Simulation summary

reaction Ru(dmpd)2* → Ru(CH3C(CH2)CHC(CH2)CH2)(dmpd)* + H* on Ru(10-15), dmpd: 2,4-dimethylpentadienyl by optB88-vdW//rev-vdW-DF2 (remark: this method puts whole depositions too far uphill) -> ΔE_rxn (species adsorbed separately) -1.51 eV
the reaction WF6* → WF5* + F* on Si-terminated tetragonal WSi2(112) by rev-vdW-DF2 (remark: this method puts whole depositions too far uphill) -> ΔE_rxn (species adsorbed separately) -1.27 eV
otherwise H-covered Si(001)-2×1, reaction SiH2CH3* + H* → SiH2* + CH4(g) (elimination from an adsorbed fragment; the group's CH3 leaves with the other site's H) at the two atoms of one dimer (Si-SiH2CH3 and Si-H), 2.36 nm² cell by rev-vdW-DF2//r2SCAN+rVV10 (remark: not checked against measurements; the path's product lies well above the lowest) -> ΔE to the non-interacting products (reaction energy) 2.12 eV, energy change of reaction up to the adsorbed products 2.02 eV, desorption energy of the gaseous product 0.10 eV
Mo(PF3)3* dissociation into Mo(PF3)2* and PF3* on Mo(110) by optB88-vdW//rev-vdW-DF2 (remark: this method puts whole depositions too far uphill) -> ΔE_rxn (species adsorbed separately) -0.91 eV
dissociation of adsorbed W(CH3)Br into adsorbed W(CH3) and Br on W(110) by optB88-vdW//rev-vdW-DF2 (remark: this method puts whole depositions too far uphill) -> ΔE_rxn (species adsorbed separately) 0.33 eV
amorphous SiO2 film surface with an areal OH density of 4.1/nm², reaction C4H12NOSi* + H* → C4H13NOSi at a full inhibitor layer of bis(dimethylamino)dimethylsilane (bound by SiMe2(NMe2)2 + H* → SiC4H12N* + C2H7N; 2.1 per nm²), 1.45 nm² supercell by optB88-vdW//r2SCAN+rVV10 (remark: r2SCAN+rVV10 missed its lab check on layers' densities and losses; one patch of a glass that a learned potential made; the slab has a lower form) -> energy change of reaction, with the gaseous product released from the surface 2.53 eV
CNC(CH2)NC* dissociation into CH2CNC* and CN* on Rh(111) by RPBE//rev-vdW-DF2 (remark: not checked against measurements) -> ΔE_rxn (species adsorbed separately) 0.96 eV
surface reaction CH3NCH2(ads) → CH3NCH(ads) + H(ads) on C49-TiSi2(021) with Si termination (lattice parameters a < c < b) by RPBE//rev-vdW-DF2 (remark: not checked against measurements) -> ΔE_rxn (species adsorbed separately) -0.18 eV
surface reaction IrCl3(ads) + BH2(ads) → IrCl2(ads) + BH2Cl(ads) on Ir(111) by rev-vdW-DF2 (remark: this method puts whole depositions too far uphill; a bond is so stretched that an adsorbate may be little more than its pieces) -> ΔE_rxn (species adsorbed separately) -0.09 eV